Within WC, InAl2GaAs2Bi2 in Cm is found to have a computed energy band gap of 0.00 eV.

Within DFT (PBEsol), LaBiO<sub>4</sub> in C2/c, No. 15 (-1% [010] uniaxial strain) is found to have a computed energy band gap of 0.90 eV.

Y<sub>3</sub>NbO<sub>7</sub> in Cmcm, No. 63 ((001) in-plane biaxial strain of +2.4%) was studied in PBE0, where its computed energy band gap equals 5.21 eV.

Au<sub>2</sub>CuAgIn<sub>4</sub>Te<sub>8</sub> in Amm2, No. 38 ((001) plane strained biaxially by +3%, remaining dimensions unchanged) was studied in HSE06 hybrid DFT, where its computed energy band gap equals 0.18 eV.

Ta<sub>2</sub>W<sub>3</sub>Mo<sub>2</sub> in R-3m, No. 166 ((0001) in-plane biaxial strain of +2%) was studied in DFT-LDA, where its computed energy band gap equals 0.00 eV.

GeSb<sub>6</sub>S<sub>10</sub> in R-3m, No. 166 was studied in HSE06 hybrid DFT, where its computed energy band gap equals 0.79 eV.

Within OFR2, Pd5Cu4 in I4/mmm is found to have a computed energy band gap of 0.00 eV.

Within HSE06 hybrid DFT, TaGeW<sub>2</sub>Si<sub>2</sub> in Amm2, No. 38 (P = 5 GPa) is found to have a computed energy band gap of 0.00 eV.